CdCuCs<sub>2</sub>Cl<sub>6</sub> [I4/mmm] was studied in r2SCAN+rVV10, where its electron mass (in the ab plane) equals 2.6 m_e.